Formula  System  Theory  Remark  Result
peroxide-type STH defect (q = +2) in a-InGaZnO4 (low density, 4.75 g cm⁻³)  on atoms within a few Å of an O site at the top of the valence band, originally bonded to Zn at 2.00 Å, Zn at 2.07 Å, Zn at 2.18 Å, In at 2.20 Å  r²SCAN  a learned potential made the glass; not checked against measurements, and a related check on crystals missed; a single hole may be bound too weakly; one site in one model; the holes would rather be in the valence band  effective electron correlation energy (U) 0.56 eV
C vacancy near the interface of SiO2 on 4H-SiC(11-20)  0.8 Å into the 4H-SiC from interface 2, at a site bonded to 1 O + 3 Si  HSE06  one site in one model; a charge may be bound only by the small cell; an unsure charge correction; this method missed its lab check  defect effective U parameter centered on charge state -2 -2.80 eV